- Nb3Mo5 intermetallic [P4/mmm]: DFT-PBEsol volume per atom 16.1 Å^3/atom
- TiCu2Al intermetallic [P63/mmc]: HSEsol calculated bandgap 0.00 eV
- sodium lead hafnium selenide Na2PbHfSe4 [P2/m]: PET-OMat-S (machine-learned potential) isotropic shear modulus μ (Hill approximation) 21.61 GPa, modulus of elasticity (Hill average) 53.95 GPa, polycrystalline Poisson's ratio ν (Hill average) 0.248, longitudinal wave velocity of the polycrystalline aggregate 3.295 km s⁻¹, isotropic aggregate VS 1.907 km s⁻¹, Debye temperature ΘD from the average sound velocity 212.4 K
- Ni2P (dinickel phosphide) [I4/mcm]: DFT-HSE06 calculated bandgap 0.00 eV; vs lab value: Ni2P (P-62m): band gap 0 eV (metallic, no gap)